Computed values

Within r2SCAN on HSE06 geometries, the Ca–Cu complex (Ca_Al–Cuᵢ) in alpha-alumina [R3̄c, #167] (charge -1, spin 1/2, about C3 symmetry, nucleus: Ca with 9 O at 2.04 to 2.80 Å, part of the defect, 2.7 Å from the atom with the most spin) (remark: this charge is never the stable one; the isotropic part lacks core polarization) is found to have an A_iso(⁴³Ca) of -1.41 MHz and an anisotropic ⁴³Ca hyperfine constant b (A∥ = a + 2b) of -0.07 MHz.

Within r2SCAN on HSE06 geometries, the Ca–Ge complex (Ca_Y–Ge_Y) in cubic yttrium oxide (charge +2, spin 1, on the Y site with 6 O at a mean 2.28 Å and the Y site with 6 O at a mean 2.28 Å, about C1 symmetry, nucleus: Ca with 6 O at 2.30 to 2.68 Å, part of the defect, 2.38 Å from the atom with the most spin) (remark: the isotropic part lacks core polarization) is found to have an A_iso(⁴³Ca) of 1.50 MHz and an anisotropic ⁴³Ca hyperfine constant b (A∥ = a + 2b) of -0.02 MHz.

Within r2SCAN on HSE06 geometries, Ca on Ga's site next to Cl on O's site in β-Ga2O3 [C2/m] (charge +2, spin 1, on the Ga site with 4 O at a mean 1.84 Å and the O site with 3 Ga at a mean 1.91 Å, about C1 symmetry, nucleus: Ca with 6 O at 2.11 to 2.58 Å and 1 Cl at 2.60 Å, part of the defect, 2.18 Å from the atom with the most spin) (remark: the isotropic part lacks core polarization) is found to have an A_iso(⁴³Ca) of -3.99 MHz and an anisotropic ⁴³Ca hyperfine constant b (A∥ = a + 2b) of -1.62 MHz.